Q: What does DFT-PBEsol give for Sn diffusion along the coincidence interface between Mo (110) and the Ti-terminated (111) face of TiN (14:13 coincidence cell, rotation angle 0.8°, TiN strained by 0.2% and -2.7%) (remark: the same calculation in r2SCAN missed its lab check; an idealized interface)?
A: The segregation energy from its most stable site in bulk Mo (negative if bound) is -0.74 eV.